DFT results

| Formula | Symmetry | System | Functional | Remark | Result |
|---|---|---|---|---|---|
| Fe2PtPd | P4/mmm | under biaxial strain of +2.4% in the (001) plane, other dimensions fixed | GGA-PBEsol | without LO-TO splitting | highest phonon wavenumber at q = 0 (without LO–TO splitting) 224 1/cm |
| Pd4Te3Se5 | P3m1 | - | HSE | - | mean atomic volume 22 Å^3/atom |